DFT results

Compound; System; Method; Remark; Free-surface segregation energy from a substitutional site in bulk Ir (negative if bound) (solute on the Ir fracture surface) [eV]
In at the coincidence interface of Ir(111) with Ti-terminated TiN(111); one solute atom per 1.02 nm², matched at 16:13 surface cells, rotated by 13.9°, TiN strained by 0.8% and 0.8%; r²SCAN; "not checked against measurements; an idealized interface, with no sites tried inside the TiN; the conductor would break within itself first"; -2.21